Simulation summary

Formula  Symmetry  System  Functional  avg. distance from La to its 2 NNs [Å]
LaYScGaC  Pmmm  1 + 1 superlattice  DFT-PBEsol  2.539